Calculated properties

## chlorinated monoclinic HfO2(-111), with 2.3 terminal Cl and 6.9 bridging Cl per nm², reaction Cl* + MoO2Cl2 → MoO2Cl3* (bound by one of its O in the place of that Cl), 1.31 nm² cell
r2SCAN+rVV10 results
remark: this method missed its lab check on barriers; includes the strain of a crowded layer
energy barrier with respect to the adsorbed state: 0.61 eV
energy of the transition state with respect to the separated reactants: 0.13 eV

## methylated a-SiO2 (SiOCH model) with 2.8 Si-CH3 and 1.4 OH per nm², reaction OH* + PhPO3H2 → C6H6O3P* + H2O (PhPO3H2 = phenylphosphonic acid), 1.45 nm² supercell, gas pressure 10 Pa
transition-state theory on HSE06-D3(BJ)//r2SCAN+rVV10 results
remark: not checked against measurements; one patch of a glass that a learned potential made; the slab may have a lower form
Arrhenius activation energy for product desorption into the gas phase at 250 °C: 0.34 eV
log10 of the rate coefficient for desorption of the gaseous product in s⁻¹ at 250 °C: 11.9